We ran rev-vdW-DF2 on AlHI2 adsorbed on Al/Cu-terminated θ-CuAl2(101) (remark: this method missed its lab check on binding energies) and found that its ΔG of adsorption at 200 °C and a pressure of 10 Pa, harmonic adsorbate model is -0.46 eV, its ΔG of adsorption at 300 °C and a pressure of 10 Pa, harmonic adsorbate model is -0.20 eV and its ΔG of adsorption at 400 °C and a pressure of 10 Pa, harmonic adsorbate model is 0.06 eV.
We ran optB88-vdW//rev-vdW-DF2 on ZrCpCl3 adsorbed on Al-terminated D023-ZrAl3(110) (remark: the same calculation in rev-vdW-DF2 missed its lab check on binding energies) and found that its ΔG of adsorption at 200 °C and a pressure of 10 Pa, harmonic adsorbate model is -0.20 eV, its ΔG of adsorption at 300 °C and a pressure of 10 Pa, harmonic adsorbate model is 0.09 eV and its ΔG of adsorption at 400 °C and a pressure of 10 Pa, harmonic adsorbate model is 0.38 eV.